DFT results

the gas-phase reaction Ru(C2H5)Cp(CO)2 + Si(OH)3(Si(OH)3) → Ru(Si(OH)3)Cp(CO)2 + Si(OH)3(CH2CH3), second reactant: a molecular model of an oxygen vacancy, which is an Si-Si bond; surface modeled: silica; ωB97X-D3(BJ); length of the newly formed Ru–Si bond in the first product 2.33 Å; Mayer bond order (MBO) of the newly formed Ru–Si bond in the first product 0.89; q_Ru (Hirshfeld, product 1) 0.25 e; new Si–C bond length in the second product 1.85 Å; Mayer bond order of the new Si-C bond in the second product 1.10; q_Hirshfeld(Si) in product 2 0.52 e